{"compound": "ZnTi2N MAX phase", "system": "-1.2% uniaxial strain along [1-100]", "method": "r2SCAN meta-GGA", "lattice constant c [Å]": 13.36, "density [g/cm³]": 5.628, "mean distance to the nearest neighbour [Å]": 2.241, "shortest distance from N to its first shell of neighbours [Å]": 2.054, "longest distance from N to its first shell of neighbours [Å]": 2.068, "mean transverse strain [%]": 0.254}
{"compound": "ZnNi3CuHf", "space_group": "#160", "method": "DFT (PBEsol)", "elastic constant C33 [GPa]": 316.8, "elastic constant C44 [GPa]": 67.89, "Poisson's ratio (Hill average)": 0.315, "longitudinal speed of sound in a polycrystal [km/s]": 5.209, "transverse speed of sound in a polycrystal [km/s]": 2.709, "elastic Debye temperature [K]": 388.3}